Simulation summary

rVV10 predicts that Cs2MgZnTl2F8 (Amm2) (remark: doubtful: it includes the strain energy of another functional's geometry) has a mixing energy relative to CsMgTlF4 and CsZnTlF4 in the I4mm structure of 0.600 meV atom⁻¹.